DFT results

Formula & System & Functional & Remark & Result \\
\hline
the gas-phase ligand exchange MoH2Cp2 + AlCl3 → MoHCp2Cl + AlHCl2 & - & transition-state theory with Eckart tunneling on r2SCAN-D4//ωB97X-D3(BJ) & not checked against measurements; the pair may be trapped as a complex & log10 of the rate constant in cm³ molecule⁻¹ s⁻¹ (100 °C, high-pressure limit) -21.2; log10 of the rate constant in cm³ molecule⁻¹ s⁻¹ (200 °C, high-pressure limit) -18.7; log10 of the rate constant in cm³ molecule⁻¹ s⁻¹ (300 °C, high-pressure limit) -17.7; log10 of the rate constant in cm³ molecule⁻¹ s⁻¹ (400 °C, high-pressure limit) -17.3 \\
gas-phase reaction HF + cyclo[CH2SiH2CH2SiH2] → CH3SiH2CH2SiH2F & second reactant: a molecular model of a carbosilane ring of two Si; surface modeled: a low-k organosilicate & transition-state theory with Eckart tunneling on ωB97M-V//ωB97X-D3(BJ) & not checked against measurements & log10 of the rate constant in cm³ molecule⁻¹ s⁻¹ (100 °C, high-pressure limit) -26.3; log10 of the rate constant in cm³ molecule⁻¹ s⁻¹ (200 °C, high-pressure limit) -23.5; log10 of the rate constant in cm³ molecule⁻¹ s⁻¹ (300 °C, high-pressure limit) -21.5; log10 of the rate constant in cm³ molecule⁻¹ s⁻¹ (400 °C, high-pressure limit) -20.2 \\
gas-phase reaction SiHCl$_3$ + H$_2$O$_2$ → SiHCl$_2$OOH + HCl & - & transition-state theory with Eckart tunneling on r2SCAN-D4//ωB97X-D3(BJ) & the same calculation in ωB97M-V missed its lab check on rates & log10 of the rate constant in cm³ molecule⁻¹ s⁻¹ (100 °C, high-pressure limit) -23.8; log10 of the rate constant in cm³ molecule⁻¹ s⁻¹ (200 °C, high-pressure limit) -21.8; log10 of the rate constant in cm³ molecule⁻¹ s⁻¹ (300 °C, high-pressure limit) -20.4; log10 of the rate constant in cm³ molecule⁻¹ s⁻¹ (400 °C, high-pressure limit) -19.4 \\
gas-phase reaction MoCl5 + cyclo[NHSiH2NHSiH2] → Mo(cyclo[NSiH2NHSiH2])Cl4 + HCl & second reactant: a molecular model of a silazane ring of two Si; surface modeled: silicon nitride & transition-state theory with Eckart tunneling on r2SCAN-D4//ωB97X-D3(BJ) & not checked against measurements; a structure keeps a stray imaginary mode & log10 of the rate constant in cm³ molecule⁻¹ s⁻¹ (100 °C, high-pressure limit) -14.1; log10 of the rate constant in cm³ molecule⁻¹ s⁻¹ (200 °C, high-pressure limit) -14.4; log10 of the rate constant in cm³ molecule⁻¹ s⁻¹ (300 °C, high-pressure limit) -14.5; log10 of the rate constant in cm³ molecule⁻¹ s⁻¹ (400 °C, high-pressure limit) -14.6 \\
the gas-phase protolysis RuCp2 + HCOOH → Ru(HCOO)Cp + CpH & - & transition-state theory with Eckart tunneling on PBE0-D3(BJ)//ωB97X-D3(BJ) & the same calculation in ωB97M-V missed its lab check on rates & log10 of the rate constant in cm³ molecule⁻¹ s⁻¹ (100 °C, high-pressure limit) -39.6; log10 of the rate constant in cm³ molecule⁻¹ s⁻¹ (200 °C, high-pressure limit) -34.1; log10 of the rate constant in cm³ molecule⁻¹ s⁻¹ (300 °C, high-pressure limit) -30.5; log10 of the rate constant in cm³ molecule⁻¹ s⁻¹ (400 °C, high-pressure limit) -27.9 \\
the gas-phase protolysis Ir(CH2CHCH2)(CO)3 + HCOOH → Ir(HCOO)(CO)3 + CH3CHCH2 & - & transition-state theory with Eckart tunneling on PBE0-D3(BJ)//ωB97X-D3(BJ) & the same calculation in ωB97M-V missed its lab check on rates & log10 of the rate constant in cm³ molecule⁻¹ s⁻¹ (100 °C, high-pressure limit) -27.4; log10 of the rate constant in cm³ molecule⁻¹ s⁻¹ (200 °C, high-pressure limit) -24.7; log10 of the rate constant in cm³ molecule⁻¹ s⁻¹ (300 °C, high-pressure limit) -22.9; log10 of the rate constant in cm³ molecule⁻¹ s⁻¹ (400 °C, high-pressure limit) -21.6 \\
NiCl$_2$ + Si$_2$H$_6$ → Ni(SiH$_3$)Cl + SiH$_3$Cl (silylation, gas phase) & - & transition-state theory with Eckart tunneling on r2SCAN-D4//ωB97X-D3(BJ) (ωB97X-V for some structures) & not checked against measurements & log10 of the rate constant in cm³ molecule⁻¹ s⁻¹ (100 °C, high-pressure limit) -16.4; log10 of the rate constant in cm³ molecule⁻¹ s⁻¹ (200 °C, high-pressure limit) -15.8; log10 of the rate constant in cm³ molecule⁻¹ s⁻¹ (300 °C, high-pressure limit) -15.3; log10 of the rate constant in cm³ molecule⁻¹ s⁻¹ (400 °C, high-pressure limit) -14.9 \\
the gas-phase addition MoO2Cl2 + BH3 → MoH(O)(BH2O)Cl2 & - & transition-state theory with Eckart tunneling on CCSD(T)//ωB97X-D3(BJ) & not checked against measurements; in ωB97M-V at 300 °C it's limited by collisions, so only an upper bound; overstated, as the saddle lies below the reactants; may be far slower at low pressure; its basis overbinds saddles with such heavy atoms, so the barrier is probably too low & log10 of the rate constant in cm³ molecule⁻¹ s⁻¹ (100 °C, high-pressure limit) -9.2; log10 of the rate constant in cm³ molecule⁻¹ s⁻¹ (200 °C, high-pressure limit) -9.5; log10 of the rate constant in cm³ molecule⁻¹ s⁻¹ (300 °C, high-pressure limit) -9.9; log10 of the rate constant in cm³ molecule⁻¹ s⁻¹ (400 °C, high-pressure limit) -10.3 \\
gas-phase reaction Ru(C2H5)Cp(CO)2 + SiCl(OSiH3)3 → RuCpCl(CO)2 + Si(OSiH3)3(CH2CH3) & second reactant: a molecular model of a chloride; surface modeled: silica & transition-state theory with Eckart tunneling on PW6B95-D3(BJ)//ωB97X-D3(BJ) & not checked against measurements & log10 of the rate constant in cm³ molecule⁻¹ s⁻¹ (100 °C, high-pressure limit) -40.5; log10 of the rate constant in cm³ molecule⁻¹ s⁻¹ (200 °C, high-pressure limit) -35.7; log10 of the rate constant in cm³ molecule⁻¹ s⁻¹ (300 °C, high-pressure limit) -32.5; log10 of the rate constant in cm³ molecule⁻¹ s⁻¹ (400 °C, high-pressure limit) -30.3 \\
gas-phase reaction Ru(C2H5)Cp(CO)2 + cyclo[OSiH2OSiH2OSiH2OSiH2] → Ru(OSiH2OSiH2OSiH2OSiH2CH2CH3)Cp(CO)2 & second reactant: a molecular model of a siloxane ring of four Si; surface modeled: silica & transition-state theory with Eckart tunneling on r2SCAN-D4//ωB97X-D3(BJ) & not checked against measurements; part of the path wasn't followed, so the barrier may be higher & log10 of the rate constant in cm³ molecule⁻¹ s⁻¹ (100 °C, high-pressure limit) -51.6; log10 of the rate constant in cm³ molecule⁻¹ s⁻¹ (200 °C, high-pressure limit) -44.2; log10 of the rate constant in cm³ molecule⁻¹ s⁻¹ (300 °C, high-pressure limit) -39.3; log10 of the rate constant in cm³ molecule⁻¹ s⁻¹ (400 °C, high-pressure limit) -35.9 \\
SiHCl$_3$ + SiH$_4$ → SiH$_3$SiHCl$_2$ + HCl (silylation, gas phase) & - & transition-state theory with Eckart tunneling on PBE0-D3(BJ)//ωB97X-D3(BJ) & not checked against measurements & log10 of the rate constant in cm³ molecule⁻¹ s⁻¹ (100 °C, high-pressure limit) -44.2; log10 of the rate constant in cm³ molecule⁻¹ s⁻¹ (200 °C, high-pressure limit) -37.5; log10 of the rate constant in cm³ molecule⁻¹ s⁻¹ (300 °C, high-pressure limit) -33.1; log10 of the rate constant in cm³ molecule⁻¹ s⁻¹ (400 °C, high-pressure limit) -29.9 \\
the gas-phase insertion Si(CH3)3(N(CH3)2) + SiCl2 → CH3N(CH3)Si(CH3)2SiCl2CH3 & - & transition-state theory with Eckart tunneling on PW6B95-D3(BJ)//ωB97X-D3(BJ) & the same calculation in ωB97M-V missed its lab check on rates; may be far slower at low pressure & log10 of the rate constant in cm³ molecule⁻¹ s⁻¹ (100 °C, high-pressure limit) -27.4; log10 of the rate constant in cm³ molecule⁻¹ s⁻¹ (200 °C, high-pressure limit) -25.1; log10 of the rate constant in cm³ molecule⁻¹ s⁻¹ (300 °C, high-pressure limit) -23.6; log10 of the rate constant in cm³ molecule⁻¹ s⁻¹ (400 °C, high-pressure limit) -22.4 \\
gas-phase reaction between SiH$_2$Cl$_2$ and SiCl$_2$ yielding the insertion product SiHCl$_2$SiHCl$_2$ & - & transition-state theory with Eckart tunneling on PBE0-D3(BJ)//ωB97X-D3(BJ) & the same calculation in ωB97M-V missed its lab check on rates; may be far slower at low pressure & log10 of the rate constant in cm³ molecule⁻¹ s⁻¹ (100 °C, high-pressure limit) -21.2; log10 of the rate constant in cm³ molecule⁻¹ s⁻¹ (200 °C, high-pressure limit) -19.8; log10 of the rate constant in cm³ molecule⁻¹ s⁻¹ (300 °C, high-pressure limit) -18.8; log10 of the rate constant in cm³ molecule⁻¹ s⁻¹ (400 °C, high-pressure limit) -18.1 \\
gas-phase HCl activation by Rh(CH$_2$CHCH$_2$)(CO)$_2$ through oxidative addition to yield RhH(CH$_2$CHCH$_2$)Cl(CO)$_2$ & - & transition-state theory with Eckart tunneling on r2SCAN-D4//ωB97X-D3(BJ) & the same calculation in ωB97M-V missed its lab check on rates; may be far slower at low pressure & log10 of the rate constant in cm³ molecule⁻¹ s⁻¹ (100 °C, high-pressure limit) -18.4; log10 of the rate constant in cm³ molecule⁻¹ s⁻¹ (200 °C, high-pressure limit) -17.3; log10 of the rate constant in cm³ molecule⁻¹ s⁻¹ (300 °C, high-pressure limit) -16.5; log10 of the rate constant in cm³ molecule⁻¹ s⁻¹ (400 °C, high-pressure limit) -16.0 \\
the gas-phase addition MoO2I2 + CH3OH → MoO(CH3O)(OH)I2 & - & transition-state theory with Eckart tunneling on r2SCAN-D4//ωB97X-D3(BJ) & not checked against measurements; may be far slower at low pressure & log10 of the rate constant in cm³ molecule⁻¹ s⁻¹ (100 °C, high-pressure limit) -21.6; log10 of the rate constant in cm³ molecule⁻¹ s⁻¹ (200 °C, high-pressure limit) -20.2; log10 of the rate constant in cm³ molecule⁻¹ s⁻¹ (300 °C, high-pressure limit) -19.2; log10 of the rate constant in cm³ molecule⁻¹ s⁻¹ (400 °C, high-pressure limit) -18.5 \\
gas-phase abstraction Ru(cymene)(chd) + H → Ru(cyclo[C(CH(CH2)(CH3))CHCHC(CH3)CHCH])(chd) + H2 & chd: 1,3-cyclohexadiene, cymene: p-cymene & transition-state theory with Eckart tunneling on ωB97M-V//ωB97X-D3(BJ) & not checked against measurements & log10 of the rate constant in cm³ molecule⁻¹ s⁻¹ (100 °C, high-pressure limit) -16.2; log10 of the rate constant in cm³ molecule⁻¹ s⁻¹ (200 °C, high-pressure limit) -15.1; log10 of the rate constant in cm³ molecule⁻¹ s⁻¹ (300 °C, high-pressure limit) -14.4; log10 of the rate constant in cm³ molecule⁻¹ s⁻¹ (400 °C, high-pressure limit) -13.8 \\
gas-phase ligand exchange Ti(N(CH3)2)4 + Si2H6 → TiH(N(CH3)2)3 + CH3N(CH3)SiH2SiH3 & - & transition-state theory with Eckart tunneling on PW6B95-D3(BJ)//ωB97X-D3(BJ) & not checked against measurements & log10 of the rate constant in cm³ molecule⁻¹ s⁻¹ (100 °C, high-pressure limit) -21.4; log10 of the rate constant in cm³ molecule⁻¹ s⁻¹ (200 °C, high-pressure limit) -20.1; log10 of the rate constant in cm³ molecule⁻¹ s⁻¹ (300 °C, high-pressure limit) -19.3; log10 of the rate constant in cm³ molecule⁻¹ s⁻¹ (400 °C, high-pressure limit) -18.7 \\
the gas-phase reaction SiCl3(CH2CH2CH3) + cyclo[NHSiH2NHSiH2] → SiCl2(CH2CH2CH3)(NHSiH2NHSiH2Cl) & second reactant: a molecular model of a silazane ring of two Si; surface modeled: silicon nitride & transition-state theory with Eckart tunneling on ωB97M-V//ωB97X-D3(BJ) & not checked against measurements; a structure keeps a stray imaginary mode; part of the path wasn't followed, so the barrier may be higher & log10 of the rate constant in cm³ molecule⁻¹ s⁻¹ (100 °C, high-pressure limit) -20.5; log10 of the rate constant in cm³ molecule⁻¹ s⁻¹ (200 °C, high-pressure limit) -19.5; log10 of the rate constant in cm³ molecule⁻¹ s⁻¹ (300 °C, high-pressure limit) -18.9; log10 of the rate constant in cm³ molecule⁻¹ s⁻¹ (400 °C, high-pressure limit) -18.5 \\
Ni(CH2CHCH2)Cp + SiH$_2$Cl$_2$ → NiHCp + SiHCl$_2$CH$_2$CHCH$_2$ (ligand exchange, gas phase) & - & transition-state theory with Eckart tunneling on ωB97M-V//ωB97X-D3(BJ) & not checked against measurements; needs a change of spin, so may be far slower & log10 of the rate constant in cm³ molecule⁻¹ s⁻¹ (100 °C, triplet path, high-pressure limit) -25.9; log10 of the rate constant in cm³ molecule⁻¹ s⁻¹ (200 °C, triplet path, high-pressure limit) -23.6; log10 of the rate constant in cm³ molecule⁻¹ s⁻¹ (300 °C, triplet path, high-pressure limit) -22.0; log10 of the rate constant in cm³ molecule⁻¹ s⁻¹ (400 °C, triplet path, high-pressure limit) -20.9 \\
homogeneous gas reaction in which SiH2I2 and AlCl3 swap ligands to yield SiHClI2 and AlHCl2 & - & transition-state theory with Eckart tunneling on CCSD(T)//ωB97X-D3(BJ) & not checked against measurements; its basis overbinds saddles with such heavy atoms, so the barrier is probably too low & log10 of the rate constant in cm³ molecule⁻¹ s⁻¹ (100 °C, high-pressure limit) -25.3; log10 of the rate constant in cm³ molecule⁻¹ s⁻¹ (200 °C, high-pressure limit) -23.2; log10 of the rate constant in cm³ molecule⁻¹ s⁻¹ (300 °C, high-pressure limit) -21.9; log10 of the rate constant in cm³ molecule⁻¹ s⁻¹ (400 °C, high-pressure limit) -20.9 \\
gas-phase reaction MoO$_2$Cl$_2$ + HCOOH → MoO$_2$(HCOO)Cl + HCl & - & transition-state theory with Eckart tunneling on r2SCAN-D4//ωB97X-D3(BJ) & the same calculation in ωB97M-V missed its lab check on rates & log10 of the rate constant in cm³ molecule⁻¹ s⁻¹ (100 °C, high-pressure limit) -17.6; log10 of the rate constant in cm³ molecule⁻¹ s⁻¹ (200 °C, high-pressure limit) -17.0; log10 of the rate constant in cm³ molecule⁻¹ s⁻¹ (300 °C, high-pressure limit) -16.6; log10 of the rate constant in cm³ molecule⁻¹ s⁻¹ (400 °C, high-pressure limit) -16.2 \\
homogeneous gas-phase ligand metathesis SnCl$_4$ + SiH$_3$N(CH$_3$)$_2$ → Sn(N(CH$_3$)$_2$)Cl$_3$ + SiH$_3$Cl & - & transition-state theory with Eckart tunneling on CCSD(T)//ωB97X-D3(BJ) & not checked against measurements; its basis overbinds saddles with such heavy atoms, so the barrier is probably too low & log10 of the rate constant in cm³ molecule⁻¹ s⁻¹ (100 °C, high-pressure limit) -19.7; log10 of the rate constant in cm³ molecule⁻¹ s⁻¹ (200 °C, high-pressure limit) -18.9; log10 of the rate constant in cm³ molecule⁻¹ s⁻¹ (300 °C, high-pressure limit) -18.3; log10 of the rate constant in cm³ molecule⁻¹ s⁻¹ (400 °C, high-pressure limit) -17.8 \\
O-transfer channel of the gas-phase MoO$_3$ + CO reaction leading to MoO$_2$ + CO$_2$ & - & transition-state theory with Eckart tunneling on PW6B95-D3(BJ)//ωB97X-D3(BJ) & the same calculation in ωB97M-V missed its lab check on rates; in ωB97M-V at 300 °C it's limited by the products' separation, so only an upper bound; part of the path wasn't followed, so the barrier may be higher; needs a change of spin, so may be far slower; overstated, as the saddle lies below the reactants; the pair may be trapped as a complex & log10 of the rate constant in cm³ molecule⁻¹ s⁻¹ (100 °C, singlet path, high-pressure limit) -11.1; log10 of the rate constant in cm³ molecule⁻¹ s⁻¹ (200 °C, singlet path, high-pressure limit) -10.6; log10 of the rate constant in cm³ molecule⁻¹ s⁻¹ (300 °C, singlet path, high-pressure limit) -10.3; log10 of the rate constant in cm³ molecule⁻¹ s⁻¹ (400 °C, singlet path, high-pressure limit) -10.2 \\
the gas-phase protolysis SiH(CH3)3 + HI → SiI(CH3)3 + H2 & - & transition-state theory with Eckart tunneling on CCSD(T)//ωB97X-D3(BJ) & the same calculation in ωB97M-V missed its lab check on rates; its basis overbinds saddles with such heavy atoms, so the barrier is probably too low & log10 of the rate constant in cm³ molecule⁻¹ s⁻¹ (100 °C, high-pressure limit) -31.4; log10 of the rate constant in cm³ molecule⁻¹ s⁻¹ (200 °C, high-pressure limit) -27.4; log10 of the rate constant in cm³ molecule⁻¹ s⁻¹ (300 °C, high-pressure limit) -24.9; log10 of the rate constant in cm³ molecule⁻¹ s⁻¹ (400 °C, high-pressure limit) -23.0 \\